Simulation summary

At the GGA-PBEsol level, FeRbF6 in R-3, No. 148 shows a Debye temperature (elastic) of 200.8 K.

At the GGA-PBEsol level, La2MgO4 in Cmce, No. 64 shows a Debye temperature (elastic) of 476.5 K.

According to r²SCAN, In2Al4As5Sb in P3m1 has a Debye temperature (elastic) of 316.7 K.

According to GGA-PBEsol, silicon mononitride in Pnnm, No. 58 has a Debye temperature (elastic) of 786.3 K.

At the r²SCAN level, CoVGe in I4mm, No. 107 shows a Debye temperature (elastic) of 442.8 K.

At the r²SCAN level, Hf2Se3 in C2/m, No. 12 shows a Debye temperature (elastic) of 265.7 K.

At the GGA-PBEsol level, Ni3PdTi2HfP4 in Pm, No. 6 shows a Debye temperature (elastic) of 475.0 K.

At the r²SCAN level, Au7PtSc in Imm2, No. 44 shows a Debye temperature (elastic) of 132.4 K.

At the GGA-PBEsol level, CoSn in Pm-3m shows a Debye temperature (elastic) of 181.4 K.

At the HSE level, Ag2Lu in P6/mmm, No. 191 shows a Debye temperature (elastic) of 173.3 K.

According to GGA-PBEsol, AlNiLa in C2/m, No. 12 has a Debye temperature (elastic) of 294.5 K. Experiment gives AlNiLa (phase not stated) a Debye temperature of 228 K (calorimetric, heat capacity).

At the GGA-PBEsol level, Ag8TaZr in C2/m, No. 12 shows a Debye temperature (elastic) of 251.4 K.

At the GGA-PBEsol level, AgSrTeBr in P4/nmm, No. 129 (in the SrAgTeCl lattice) shows a Debye temperature (elastic) of 177.4 K.

According to r²SCAN, PdV4 in Fmmm, No. 69 (pressure: 12 GPa) has a Debye temperature (elastic) of 388.3 K.

According to GGA-PBEsol, ScTi2N in R-3m, No. 166 (in the Ti2GaN lattice) has a Debye temperature (elastic) of 543.1 K.

According to HSE, Ca3BaSe4 in Cmmm, No. 65 has a Debye temperature (elastic) of 290.1 K.

At the PET-OMAD-S (machine-learned potential) level, In3B2As5 in Imm2, No. 44 shows a Debye temperature (elastic) of 309.4 K.

According to r²SCAN, hexagonal vanadium diboride has a Debye temperature (elastic) of 1164 K. Experimentally, it has a Debye temperature of 693 K (calorimetric, low-temperature heat capacity).

According to GGA-PBEsol, GaAg3Sr4 in Pmm2, No. 25 (in the Sr4Zn3Ga lattice) has a Debye temperature (elastic) of 146.8 K.

At the GGA-PBEsol level, Nb12Li7S24 in P-1, No. 2 shows a Debye temperature (elastic) of 396.4 K.

According to HSE, Al4La3Ge2 in C2/m, No. 12 has a Debye temperature (elastic) of 385.1 K.

According to GGA-PBEsol, Ge2SiC in R3m, No. 160 has a Debye temperature (elastic) of 416.2 K.

According to GGA-PBEsol, AlCu2W in P4/mmm, No. 123 has a Debye temperature (elastic) of 402.1 K.

At the DFT-LDA level, ScKS2 in P6_3/mmc, No. 194 shows a Debye temperature (elastic) of 423.4 K.